Calculated properties

Mn3O2Se [C2/c] by r²SCAN → E_form -1.51 eV per atom
Co6Ga5Ge [Cmmm] by r²SCAN → E_form -0.15 eV per atom
Hg2SnSiAs4 [I-4] by r2SCAN+rVV10 → E_form -0.04 eV per atom
Pb3(PO4)2 (lead phosphate) [P3] by r2SCANh → E_form -2.06 eV per atom; vs expt.: Pb3(PO4)2 (hexagonal): formation enthalpy -2.117 eV/atom
Gd2IrO5 [Immm] by r²SCAN → E_form -2.47 eV per atom
Mg3AgSb3 [P3m1] by r2SCAN+rVV10 → E_form -0.32 eV per atom
CoCu2GeAs3 [C2/m] by r2SCAN+rVV10 → E_form -0.07 eV per atom
Zn3Mo2N4 [R-3m] by r²SCAN → E_form -0.29 eV per atom